At the HISS + transition-state theory with a kT/h prefactor level, a C₃≡Si• defect near the nitrided SiO₂/4H-SiC interface on the (0001) and (000-1) faces (0.7 Å into the 4H-SiC from interface 1, the Si face, (0001), of 4H-SiC against nitrided SiO2, total charge 0, reaction: Si-H → bare Si + H on a nearby anion) (remark: one path at one site in one model; the same calculation in HSE06 missed its lab check) shows a log10 of the zero-point-corrected forward rate per second (at 125 °C) of -37.4, a log10 of the zero-point-corrected forward rate per second (at 400 °C) of -16.6, a log10 of the zero-point-corrected reverse rate per second (at 125 °C) of 10.5 and a log10 of the zero-point-corrected reverse rate per second (at 400 °C) of 11.7.

At the r2SCAN + transition-state theory with a kT/h prefactor level, a Si dangling bond (backed by three O) near the interface of SiO2 on Si(001) under 1.5% biaxial tension (3.6 Å into the amorphous SiO2 from interface 2, total charge 0, reaction: Si• + H2 → Si-H + H) (remark: one path at one site in one model; the same calculation in HSE06 missed its lab check) shows a log10 of the zero-point-corrected forward rate per second (at 125 °C) of 8.5 and a log10 of the zero-point-corrected forward rate per second (at 400 °C) of 10.5.